tetragonal (P42/nmc) Hf0.5Zr0.5O2 with Ba on 6.25% of the cation sites and compensating vacancies on 3.12% of the O sites, clamped to the polar phase's (001) plane at +2% biaxial strain, in its own lowest orientation, one quasi-random Hf15Zr15Ba2O62 cell by DFT (LDA) (remark: not checked against measurements; the tetragonal cell is distorted, and is tetragonal only on average) => mean optical dielectric constant 5.21
m-ZrO₂ (P21/c), epitaxial constraint: polar phase (011), biaxial strain +1%, orientation chosen by lowest energy for this phase by DFT (LDA) (remark: not checked against measurements) => shortest pseudocubic lattice parameter 4.949 Å, second-longest pseudocubic lattice parameter 5.222 Å, longest edge of the pseudocubic cell 5.266 Å
gaseous EtSH⁺, doublet, cation of: ethanethiol by ωB97X-D3(BJ) => zero-point energy 2.016 eV
amorphous In-Ga-Zn oxide (In:Ga:Zn = 3:1:1), In atom (bonded to 6 O; 3.74 Å from the defect) at an O vacancy holding one H (charge +1; as H on metal; the missing O was bonded to 2 In and 2 Zn; nearest metals Zn at 2.0 Å, In at 2.1 Å, In at 2.4 Å, Zn at 2.6 Å and Zn at 3.1 Å) by DFT (r2SCAN) (remark: not checked against measurements; a learned potential made the glass; without the cell's charged background, about 0.2 eV higher per unit of positive charge; with the core hole its sign may differ) => ΔEB(In 1s, initial state) with respect to the pristine-film In average 0.30 eV, ΔEB(In 1s, initial state) with respect to the same site in the defect-free cell 0.08 eV
dehydrated amorphous SiO₂ surface exposing strained silicon atoms and bearing 1.4 free OH groups per square nanometer by PBEsol ΔSCF on r2SCAN+rVV10 geometries (remark: its lab check passed, but had no case like this; one small patch, and a learned potential made the glass; the surface is metastable, as it has a lower form) => interior Si 2p3/2 XPS peak position (ca. 5 Å deep) on a vacuum-referenced binding-energy scale calibrated with one measured line 108.57 eV, interior O 1s XPS peak position (ca. 5 Å deep) on a vacuum-referenced binding-energy scale calibrated with one measured line 538.18 eV
zinc blende indium arsenide (space group F-43m, No. 216), erbium-on-indium substitution, uncharged defects, concentration 1×10^20 cm^-3 by HSE06 (partly with r2SCAN force constants) + T-matrix and Boltzmann transport (remark: the same calculation in r2SCAN missed its lab check) => avg. phonon-defect scattering rate (ΔM only, f = 0.5 THz) 0.013 ns⁻¹, avg. phonon-defect scattering rate (ΔM only, f = 1 THz) 0.44 ns⁻¹, avg. phonon-defect scattering rate (ΔM only, f = 1.5 THz) 10 ns⁻¹, avg. phonon-defect scattering rate (ΔM only, f = 2 THz) 6.2 ns⁻¹
3C-SiC, sodium-for-carbon substitution (Na_C), charge state +3, off-center Na, free-carrier scattering neglected, defect concentration 1×10²⁰ cm⁻³ by HSE06 (partly with r2SCAN force constants) + T-matrix and Boltzmann transport (remark: the same calculation in r2SCAN missed its lab check on dopants that give free carriers; the defect's scattering is probably a little low; from a small supercell, whose images affect the defect strongly; rough, as an atom is too loosely held to be harmonic) => average inverse relaxation time for phonon-defect scattering at 2 THz 420 ns⁻¹, average inverse relaxation time for phonon-defect scattering at 3 THz 22 ns⁻¹, average inverse relaxation time for phonon-defect scattering at 4 THz 18 ns⁻¹, average inverse relaxation time for phonon-defect scattering at 6 THz 44 ns⁻¹, average inverse relaxation time for phonon-defect scattering at 8 THz 170 ns⁻¹, average inverse relaxation time for phonon-defect scattering at 12 THz 160 ns⁻¹
bare C54-phase TiSi₂(001), reaction [CH3O]* + Ru(tmm)(CO)3 → [CH3O]Ru(tmm)(CO)2* + CO (Ru(tmm)(CO)3 = tricarbonyl(trimethylenemethane)ruthenium) at a full inhibitor layer of trimethoxy(propyl)silane (bound by Si(nPr)(OMe)3 → SiC5H13O2* + CH3O*; 1.3 per nm²), at a gas pressure of 10 Pa, in a 1.57 nm² simulation cell by transition-state theory on optB88-vdW//r2SCAN+rVV10 (remark: not checked against measurements; a higher saddle may lie on the way; a spectator ligand has slipped on or left its metal; an unconfirmed saddle; the slab has a lower form; with estimated vibrations) => lg(k/s⁻¹) for the reaction starting from the adsorbed state, 250 °C 2.1
reaction Ir(MeCp)(cod)* → Ir(cyclo[C(CH2)CHCHCHCH])(cod)* + H* on Ir(111), cod: 1,5-cyclooctadiene by r2SCAN+rVV10//rev-vdW-DF2 (remark: the same calculation in rev-vdW-DF2 missed its lab check) => Ea from the adsorbed reactant 0.57 eV, energy of the activated complex relative to the reactant in the gas phase -1.07 eV
pair of neutral K atoms in vacuum, lowest-lying state found, measured from the free-atom dissociation limit by scalar-relativistic MP2 (remark: not checked against measurements) => interatomic potential energy U(r) at r = 3 Å -0.021 eV, interatomic potential energy U(r) at r = 3.25 Å -0.224 eV
hydroxylated bixbyite Y2O3(111), with 3.1 bridging OH per nm², surface Y atom (bonded to 5 O, and to C of the adsorbate; 1.3 Å below the adsorbate-free surface's top heavy atom) beside the adsorbed product of the step OH* + aniline → NHPh* + H2O, coverage 0.52 per nm² by r2SCAN on r2SCAN+rVV10 geometries (remark: the product may have lower forms) => atoms-in-molecules (AIM) charge on Y in the ground state 2.19 e, Bader charge of Y with the core hole (hole charge included) 2.50 e
gas-phase dissociative ionization e⁻ + AlMe2Br → AlMe2 + Br⁺ + 2 e⁻ by PBE0-D3(BJ)//ωB97X-D3(BJ) (remark: not checked against measurements) => thermodynamic energy threshold E_thr at 0 K 16.23 eV
gas-phase reaction Ru(allyl)2(cod) + H2 → Ru(allyl)H(cod) + propene, cod: 1,5-cyclooctadiene by transition-state theory on PBE0-D3(BJ) (remark: not checked against measurements; oxidative addition wasn't searched) => log10 of the rate per molecule in s⁻¹ at a co-reactant partial pressure of 100 Pa and 200 °C -6.7, log10 of the rate per molecule in s⁻¹ at a co-reactant partial pressure of 100 Pa and 300 °C -4.7, log10 of the rate per molecule in s⁻¹ at a co-reactant partial pressure of 100 Pa and 400 °C -3.3
Ta((CH3)3CN)(N(CH3)2)3(NH3) adsorbed on N-terminated ε-TaN(10-11) by rev-vdW-DF2 => longest tantalum-nitrogen bond length in the adsorbate 2.61 Å, longest carbon-nitrogen bond length in the adsorbate 1.49 Å
(110)-cut slab of B1-MgO (Fm-3m) with 10 cationic layers and vacuum on both sides, both in-plane lattice parameters strained by -2%, bare faces by r2SCAN+rVV10 (remark: this method missed its lab check) => percentage change from bulk in the separation of cation layers 1 and 2 (labelled from the surface inwards, mean of upper and lower faces) -11.9 %, percentage change from bulk in the separation of cation layers 2 and 3 (labelled from the surface inwards, mean of upper and lower faces) 5.5 %, percentage change from bulk in the separation of cation layers 3 and 4 (labelled from the surface inwards, mean of upper and lower faces) -1.9 %, percentage change from bulk in the separation of cation layers 4 and 5 (labelled from the surface inwards, mean of upper and lower faces) 0.9 %, percentage change from bulk in the separation of cation layers 5 and 6 (labelled from the surface inwards, mean of upper and lower faces) -0.5 %
bare Cu(111) slab, Mo atom (in Cl3MoO; bonded to O and 3 Cl, and to 3 Cu of the surface) of reacted MoOCl4 (split into Cl3MoO (on Cu) and Cl (on Cu)), adsorption density 1.14 nm⁻² by r2SCAN ΔSCF on r2SCAN+rVV10 geometries (remark: its lab check passed, but had no case like this; its calibration, in a metal, may not carry over; other products may be lower; less sure for a transition metal in a compound) => BE(Mo 3d5/2) relative to the Fermi edge with single-line experimental calibration 229.01 eV
Ti (space group No. 194), silver diffusing interstitially by optB86b-vdW on r2SCAN geometries (remark: the same calculation in r2SCAN missed its lab check) => E_saddle,max − E_sub 3.03 eV
AlN (10-10) face with all top aluminum sites singly occupied by OH and all top nitrogen sites singly occupied by hydrogen, surface O atom (bonded to Al, and to Si of the adsorbate; level with the adsorbate-free surface's top heavy atom) beside reacted SiCl4 (split into Cl3Si (on O) and Cl (with no bond to the surface)), adsorption density 1.08 nm⁻² by r2SCAN on r2SCAN+rVV10 geometries (remark: the surface is metastable, as it has a lower form; other products may be lower) => atoms-in-molecules (AIM) charge on O in the ground state -1.62 e, Bader charge of O with the core hole (hole charge included) -0.92 e
α-AlF₃(01-12) with a single AlF₃ ad-unit, reaction Al* + 3 F* + Sn(acac)2(g) → AlF2(acac)(g) + SnF(acac)(g) at the added Al atom (originally bonded to 5 F), 1.92 nm² surface cell by ωB97M-V//r2SCAN+rVV10 (remark: r2SCAN+rVV10 missed its lab check on which materials etch) => ΔE_overall per atom removed 1.96 eV
ZnCl₂ as a crystalline solid, framework structure, space group Pna21, 4 formula units per primitive cell by r2SCAN+rVV10//rev-vdW-DF2 (remark: the same calculation in rev-vdW-DF2 missed its lab check on differences between like compounds; melting and decomposition are ignored) => log10(p_vap/Pa) at 25 °C -13.0, log10(p_vap/Pa) at 250 °C -1.6, log10(p_vap/Pa) at 300 °C -0.3, log10(p_vap/Pa) at 350 °C 0.7, subl. temp. (VP = 1 mmHg) 701 K
reaction 1/2 [CoCl2]2(g) + 5/3 SiH3CH3(g) → CoSi(s) + 2/3 SiCl3CH3(g) + 5/2 H2(g) + CH3(g) by rev-vdW-DF2 (remark: this method missed its lab check, putting depositions too far uphill) => ZPE-uncorrected reaction energy (electronic energies only) -1.65 eV, ΔG at 200 °C with each gas at 1 bar -2.67 eV, ΔG at 300 °C with each gas at 1 bar -2.84 eV, ΔG at 400 °C with each gas at 1 bar -3.03 eV
Ru substituting for Al at the Σ3 (112)[1-10] symmetric tilt grain boundary in CsCl-type NiAl, one solute atom per 0.80 nm² by DFT (PBEsol) (remark: not checked against measurements; a lower, rearranged form isn't counted) => minimum segregation energy over all sites, relative to a substitutional site in bulk NiAl (negative if bound) -0.49 eV
ordered Ge₀.₂₅Si₀.₇₅ (space group No. 115), interstitial manganese (Mnᵢ), alloy with ordered site occupancies by r2SCAN with HSE06 band edges (remark: a lower state may be missing; less sure for a partly filled d or f shell; a charge may not be stable; this method missed its lab check) => E(+2/+1) - E_VBM 0.26 eV, E_CBM - E(+2/+1) 0.67 eV
pristine (100) surface of TiN, reaction Mo(PhEt)2 → Mo(PhEt)* + PhEt* (Mo(PhEt)2 = bis(ethylbenzene)molybdenum) at a full inhibitor layer of butanal (bound by butanal → C4H7O* + ½ H2; 5.6 per nm²), 1.78 nm² supercell by r2SCAN+rVV10 (remark: not checked against measurements; a structure isn't fully relaxed; a surface atom is drawn up, over an unknown barrier; from a constrained structure, not a true saddle; its electronic state is in doubt; the inhibitors move aside, over an unknown barrier) => activation energy Ea referenced to the adsorbed state 8.01 eV